MgCu5 in C2/m, (100) surface, 11.6 Å film
functional: HSE
electron work function: 4.2 eV

KYSiSe3S in P2_1, no. 4
functional: r²SCAN
remark: doubtful
directional harmonic mean hole mass ⟨1/mh*⟩⁻¹: 0.870 m₀

La3Zn2 in I4/mmm, no. 139, substitutional Hf on the La site (13-fold site), site fraction 1/15
functional: HSE
electronic density of states near the Fermi level (within about 0.4 eV): 0.750 states/eV per atom

HfTaSn2S8 in C2/m, no. 12, substitutional Ge on the Sn site, site fraction 1/4
functional: rVV10
electronic density of states near the Fermi level (within about 0.4 eV): 0.264 states/eV per atom

MgPb3S2SeTe in I4mm, no. 107
functional: HSE
remark: doubtful: it includes the strain energy of another functional's geometry
ΔEf: -0.7 eV per atom

NiRu2Cu2Al5 in Cm, no. 8
functional: r²SCAN
ΔEf: -0.4 eV per atom

Y3AgGa12 in P4/mmm, neutral Ag-on-Y antisite (site 2 of 2), 32-atom cell
functional: LDA
electronic density of states near the Fermi level (within about 0.4 eV): 0.374 states/eV per atom

In3Al3P5As in P1, no. 1, substitutional Cd on the In site (site 2 of 3), site fraction 1/6
functional: r²SCAN
substitution energy E_sub: 1.3 eV

Pd3Au2Al in C2/m
functional: BLYP
electronic density of states near the Fermi level (within about 0.4 eV): 0.280 states/eV per atom

Cu2SnCl6, sheet
functional: HSE12s
VBM depth below vacuum: 7.3 eV

BiInSb2Se6 in Cm, no. 8, two-dimensional crystal, 1-layer
functional: rVV10
ΔEf: -0.3 eV per atom

HfZrNi2Ge2 in Pmn2_1, no. 31
functional: SOGGA
electronic density of states near the Fermi level (within about 0.4 eV): 0.449 states/eV per atom